Calculated properties

We ran PBEsol on a (100)-oriented orthorhombic PtSi surface (Pnma, #62) (5.6 Å thin film) and found that its density of states within about 0.2 eV of the Fermi level is 0.547 states/eV per atom.